Within r²SCAN with HSE06 band edges, a Na_Cs center in CsNaTiO3 in Cmcm (in the growth that favours it most) is found to have an energy of defect formation with the Fermi level at the gap centre of 0.49 eV.

Be on B's site in La3BO3N2 in Pnma (in the growth that favours it most) was studied in r²SCAN with HSE06 band edges, where its energy of defect formation with the Fermi level at the gap centre equals 1.53 eV.

A N_Si center in Ca5Si2N6 in C2/m (site 4i at 0.35 0 0.93, in the growth that favours it most) was studied in r²SCAN with HSE06 band edges (remark: further charges may be stable), where its energy of defect formation with the Fermi level at the gap centre equals 4.16 eV.

Within r²SCAN with HSE06 band edges, I vacancy in NdBi2O4I in P4/mmm (in the growth that favours it most) is found to have an energy of defect formation with the Fermi level at the gap centre of -0.53 eV.

A V_Te center in ordered Mg0.5Cd0.5Te0.25Se0.75 in C2 (in the growth that favours it most) was studied in r²SCAN+rVV10 with HSE06 band edges (remark: further charges may be stable), where its energy of defect formation with the Fermi level at the gap centre equals 1.83 eV.

A V_P center in CdP2 in Pna2_1 (site 4a at 0.01 0.73 0.15, in the growth that favours it most) was studied in r²SCAN with HSE06 band edges, where its energy of defect formation with the Fermi level at the gap centre equals 1.98 eV.

A Co_Zn center in Cu6Zn3As4S12 in R3 (in the growth that favours it most) was studied in r²SCAN with HSE06 band edges (remark: further charges may be stable), where its energy of defect formation with the Fermi level at the gap centre equals 0.22 eV.

Within r²SCAN+rVV10 with HSE06 band edges, a Eu_Ge center in ordered GeSe0.5S0.5 in P2_1/m (site 2e at 0.11 0.25 0.37, in the growth that favours it most) is found to have an energy of defect formation with the Fermi level at the gap centre of 0.51 eV.

Within r²SCAN with HSE06 band edges, Ag on Cu's site in AgCuGeSe3 in Cc (in the growth that favours it most) is found to have an energy of defect formation with the Fermi level at the gap centre of 0.13 eV.

Within r²SCAN with HSE06 band edges, a Cd_Bi center in BiCdS2Br in C2/m (in the growth that favours it most) is found to have an energy of defect formation with the Fermi level at the gap centre of 1.09 eV.

S on O's site in ZrP2O7 in Pnnm (site 8h at 0.2 0.93 0.27, in the growth that favours it most) was studied in r²SCAN with HSE06 band edges (remark: further charges may be stable; The perfect crystal gains by a distortion that a defect or a carrier set off in another calculation, so it is probably unstable at 0 K, and these numbers are for the undistorted form), where its energy of defect formation with the Fermi level at the gap centre equals 0.23 eV.

An O_F center in VOF3 in P2_1/c (site 4e at 0.15 0.64 0.05, in equilibrium with the phases into which the crystal would decompose) was studied in r²SCAN+rVV10 with HSE06 band edges, where its energy of defect formation with the Fermi level at the gap centre equals 1.97 eV.

Within r²SCAN+rVV10 with HSE06 band edges, La on Ge's site in Ge4Se3S in P-1 (site 2i at 0.24 0.87 0.38, in the growth that favours it most) (remark: further charges may be stable) is found to have an energy of defect formation with the Fermi level at the gap centre of 1.25 eV.

Within r²SCAN with HSE06 band edges, a V_Er center in ErMoO4F in P2_1/c (in the growth that favours it most) is found to have an energy of defect formation with the Fermi level at the gap centre of 4.77 eV.

Within r²SCAN+rVV10 with HSE06 band edges, a Hg_Cd center in HgCd2Te2Se in Cmc2_1 (in the growth that favours it most) is found to have an energy of defect formation with the Fermi level at the gap centre of 0.08 eV.

Within r²SCAN with HSE06 band edges, As on Ge's site in Ba2Ge in Pnma (in the growth that favours it most) (remark: further charges may be stable) is found to have an energy of defect formation with the Fermi level at the gap centre of -0.04 eV.